r²SCAN gives a neutral vacancy on the phosphorus sublattice (V_P) (4-fold site) in CuP2 (copper diphosphide) (P21/c, #14) (P-rich environment, 24 atoms per supercell) a formation enthalpy of 2.55 eV.
PBEsol predicts that a neutral vacancy on the selenium sublattice (V_Se) in PbSe (lead monoselenide) (I4/mmm, #139) (biaxially strained by +1% in the (001) plane, supercell of 32 atoms, selenium-rich) has a formation enthalpy of 2.31 eV.
PET-OMat-S (machine-learned potential) predicts that a neutral vacancy on the iron sublattice (V_Fe) in B2FeNi (I-4m2, #119) (32-atom simulation cell, with respect to the elemental phases) has a formation enthalpy of 1.87 eV.
r²SCAN gives a neutral vacancy on the aluminum sublattice (V_Al) (site 2 of 6) in Al6N5P (Cm, #8) (36-atom simulation cell, with respect to the elemental phases) a formation enthalpy of 2.02 eV.
r²SCAN predicts that a neutral nickel self-interstitial (Ni_i) in Cr23C6-type B6Ni23 (B-rich environment, 29 atoms per supercell) (remark: doubtful: it includes the strain energy of another functional's geometry) has a formation enthalpy of 1.05 eV.
LDA gives a neutral vacancy on the bismuth sublattice (V_Bi) in rhombohedral AlBiO3 (40-atom simulation cell, with respect to the elemental phases) (remark: doubtful: it includes the strain energy of another functional's geometry) a formation enthalpy of 6.04 eV.
PBE gives a neutral phosphorus antisite on the niobium site (P_Nb) in NbP (niobium monophosphide) (I41md, #109) (P-rich environment, 36 atoms per supercell) (remark: doubtful: it includes the strain energy of another functional's geometry) a formation enthalpy of 2.15 eV.
r²SCAN gives a neutral vacancy on the nitrogen sublattice (V_N) (next to 3 Ti and 3 Zr) in N2TiZr (R-3m, #166) (32-atom simulation cell, with respect to the elemental phases) (remark: doubtful: it includes the strain energy of another functional's geometry) a formation enthalpy of 3.26 eV.
SevenNet-l3i5 (machine-learned potential) predicts that a neutral N interstitial in HgIn (R-3m) (32-atom cell, Hg-rich) has a formation enthalpy of 1.44 eV.
PBE predicts that a neutral boron self-interstitial (B_i) in B2C2La (C2/m, #12) (30-atom simulation cell, with respect to the elemental phases) has a formation enthalpy of 1.57 eV.
revTPSS predicts that a neutral vacancy on the molybdenum sublattice (V_Mo) in Al5Mo (P6322, #182) (Al-rich environment, 48 atoms per supercell) (remark: doubtful: it includes the strain energy of another functional's geometry) has a formation enthalpy of 1.82 eV.
LDA gives a neutral germanium antisite on the silicon site (Ge_Si) in Ge3N8Si3 (P-6, #174) (28-atom simulation cell, with respect to the elemental phases) (remark: doubtful: it includes the strain energy of another functional's geometry) a formation enthalpy of 2.51 eV.
PBEsol gives a neutral Pb vacancy (next to 2 Se and 4 Te) in Pb2SeTe (P4mm) (32-atom cell, from the pure elements) a formation enthalpy of 2.10 eV.
LDA gives a neutral germanium self-interstitial (Ge_i) in Ge7Pb (P3m1, #156) (Ge-rich environment, 32 atoms per supercell) (remark: doubtful: it includes the strain energy of another functional's geometry) a formation enthalpy of 0.68 eV.
MACE-MPA-0 (machine-learned potential) gives a neutral vacancy on the carbon sublattice (V_C) (next to 1 Mo and 3 Si) in C2MoSi (P63mc, #186) (32-atom simulation cell, with respect to the elemental phases) a formation enthalpy of 1.65 eV.
SevenNet-0 (machine-learned potential) predicts that a neutral nickel antisite on the silicon site (Ni_Si) (4-fold site) in CoNiSi4 (R-3m, #166) (24-atom simulation cell, with respect to the elemental phases) has a formation enthalpy of -0.25 eV.
PBEsol+D3(BJ) gives a neutral vacancy on the selenium sublattice (V_Se) (site 1 of 7) in Ga7InSSe7 (P3m1, #156) (48-atom simulation cell, with respect to the elemental phases) (remark: doubtful: it includes the strain energy of another functional's geometry) a formation enthalpy of 3.13 eV.
PBEsol+D3(BJ) predicts that a neutral Ge-on-Sn antisite (site 1 of 2) in Sn2GeSiO8 (Pmmm) (24-atom cell, from the pure elements) (remark: doubtful: it includes the strain energy of another functional's geometry) has a formation enthalpy of 0.09 eV.
SevenNet-l3i5 (machine-learned potential) predicts that a neutral vacancy on the tellurium sublattice (V_Te) (site 2 of 4) in Cd3SeTe2 (P3m1, #156) (36-atom simulation cell, with respect to the elemental phases) has a formation enthalpy of 2.48 eV.
LDA predicts that neutral oxygen at an interstitial site (O_i) in AlInN7Sc5 (Cm, #8) (28-atom simulation cell, with respect to the elemental phases) (remark: doubtful: it includes the strain energy of another functional's geometry) has a formation enthalpy of -0.69 eV.
LDA gives a neutral vacancy on the silicon sublattice (V_Si) in GeSi4Sn3 (P-43m, #215) (32-atom simulation cell, with respect to the elemental phases) (remark: doubtful: it includes the strain energy of another functional's geometry) a formation enthalpy of 2.22 eV.
PET-MAD-S 1.6 (machine-learned potential) gives a neutral tantalum antisite on the tungsten site (Ta_W) in TaW2 (Fmmm, #69) (W-rich environment, 36 atoms per supercell) a formation enthalpy of 0.04 eV.
PBEsol predicts that a neutral vacancy on the arsenic sublattice (V_As) (site 6 of 6) in Al5As6In (P1, #1) (24-atom simulation cell, with respect to the elemental phases) has a formation enthalpy of 3.52 eV.
LDA gives a neutral vacancy on the silicon sublattice (V_Si) in O4SiSn (Cmmm, #65) (+1.5% equibiaxial strain parallel to (010) ({110} of the underlying tetragonal lattice), 24-atom simulation cell, pure elements as reservoirs) (remark: doubtful: it includes the strain energy of another functional's geometry) a formation enthalpy of 13.34 eV.
PBEsol predicts that a neutral vacancy on the oxygen sublattice (V_O) in spinel dizinc stannate (Fd-3m, #227) (28-atom simulation cell, with respect to the elemental phases) has a formation enthalpy of 2.65 eV.
PET-MAD-S 1.6 (machine-learned potential) gives a neutral zinc antisite on the platinum site (Zn_Pt) (12-fold site) in PPt5Zn (P4/mmm, #123) (28-atom simulation cell, with respect to the elemental phases) a formation enthalpy of -0.23 eV.
PET-OMat-S (machine-learned potential) gives a neutral vacancy on the titanium sublattice (V_Ti) in C2Nb2TaTi (P3m1, #156) (24-atom simulation cell, with respect to the elemental phases) a formation enthalpy of 4.76 eV.
r²SCAN gives a neutral vacancy on the strontium sublattice (V_Sr) (7-fold site) in S4SnSr2 (Ama2, #40) (28-atom simulation cell, with respect to the elemental phases) a formation enthalpy of 6.63 eV.
SevenNet-0 (machine-learned potential) predicts that a neutral vacancy on the nickel sublattice (V_Ni) (site 2 of 5) in Co2Mn3Ni7 (P2/m, #10) (24-atom simulation cell, with respect to the elemental phases) has a formation enthalpy of 1.13 eV.
MACE-MPA-0+D3(BJ) (machine-learned potential) predicts that a neutral vacancy on the zinc sublattice (V_Zn) (site 1 of 3) in CdO4Zn3 (P3m1, #156) (32-atom simulation cell, with respect to the elemental phases) has a formation enthalpy of 4.98 eV.
PBE+D3(BJ) predicts that a neutral tin antisite on the germanium site (Sn_Ge) (next to 3 Ge and 1 Sn) in Ge3Sn (R3m, #160) (Sn-rich environment, 28 atoms per supercell) (remark: doubtful: it includes the strain energy of another functional's geometry) has a formation enthalpy of 0.10 eV.
PW91 gives neutral oxygen at an interstitial site (O_i) in GeN8Si5 (I-4, #82) (28-atom simulation cell, with respect to the elemental phases) (remark: doubtful: it includes the strain energy of another functional's geometry) a formation enthalpy of 1.76 eV.